{"formula": "NbOI2-type monolayer of NbOClI (Cl above, I below)", "case": "polar input structure, geometry optimized", "xc": "r2SCAN+rVV10", "remark": "not checked against measurements", "valence band maximum relative to the vacuum above (at X) [eV]": -6.369, "conduction band minimum relative to the vacuum above (at Y) [eV]": -5.328}